- Ti3Zr2Ba2O12 (#148), uniaxial [11-20] strain of +4.5%, laterally clamped: DFT-PBEsol (remark: doubtful) harmonic mean of the directional hole effective masses 2.062 m₀
- Pb3Ge5 (#8): PET-MAD-S 1.6 (machine-learned potential) minimum optical phonon frequency ω_min at the Γ point (imaginary modes negative) 29.95 cm^-1